First-principles data

DFT-r2SCAN predicts that tetragonal Sc5RuIr4 (P4/mmm) has a Fermi-level DOS including spin-orbit effects of 0.20 per eV per atom and an atomisation energy per atom including spin-orbit effects of 6.19 eV atom⁻¹.